Simulation summary

Compound  Space group  Method  ΔE_f [eV atom⁻¹]
indium gold antimonide (InAu2Sb)  Pmmm  PBEsol  -0.10
Zn2CdS2Se  Cmc2_1  PBEsol  -0.72